Q: What does RPA@r²SCAN give for SnInAlSrO6 (No. 146)?
A: The energy of mixing from SrIn2SnO6 and SrAl2SnO6 in the R3 structure is 3.066 meV/atom.